First-principles data

amorphous phase of In-Ga-Zn-O with 1:1:2 cation stoichiometry, O atom (bonded to 1 Ga and 3 Zn at 1.82 to 2.22 Å), quenched structure 4, no defects
functional: r²SCAN with semicore states
remark: such values missed their lab check; a learned potential made the glass
quadrupole coupling C_Q of ¹⁷O: -2.63 MHz

amorphous InGaZnO4 of low density (5.53 g/cm³), O atom (bonded to 2 In, 1 Ga and 1 Zn; 3.40 Å from the defect) at interstitial H (charge +1; as a hydroxyl; nearest metals Ga at 2.3 Å, In at 2.8 Å, In at 2.9 Å, In at 3.2 Å and In at 3.3 Å)
functional: r2SCAN
remark: such values missed their lab check; a learned potential made the glass
quadrupole coupling C_Q of ¹⁷O: 3.87 MHz
field-gradient asymmetry η: 0.17